At the rev-vdW-DF2 level, atomic F adsorbed on N-terminated ε-TaN(10-11) shows a smallest bond length between F of the adsorbate and Ta of the surface of 1.90 Å.